Calculated properties

N-site O (next to 4 Ge) in rhombohedral HfGe5N8 in R-3m, No. 166 (1-in-16 replacement) was studied in MACE-MPA-0+D3(BJ) (machine-learned potential), where its energy of substitution equals -2.19 eV.
Ta-site Sc in rhombohedral Ta3W2Mo3 in R-3m, No. 166 (1-in-12 replacement) was studied in r2SCAN, where its energy of substitution equals 1.41 eV.